DFT results

* Al<sub>2</sub>BaSiSe<sub>6</sub> (P1), +2.4% biaxial (010) strain at constant perpendicular cell length: r2SCANh calculated direct gap E<sub>g</sub>,dir 3.726 eV
* ordered Mg<sub>0.25</sub>Cd<sub>0.75</sub>F<sub>2</sub> (Immm): LDA calculated direct gap E<sub>g</sub>,dir 3.292 eV